Calculated properties

formula, symmetry, theory, computed smallest direct gap [eV], computed Eg (with SOC) [eV]
C6H12N2O5S, P-1, HSE06 hybrid DFT, 4.43, 4.43
Ba6Ge2Sn, Immm, HSE06 hybrid DFT, 0.48, 0.47